DFT results

[GGA-PBEsol] W3Mo2Si10 (C2/m), +1% uniaxial strain along [001]: DOS within ~0.4 eV of EF = 0.125 states/eV per atom, strain-induced change in total energy = 1.645 meV per atom, uniaxial stress (tension positive) = 4.128 GPa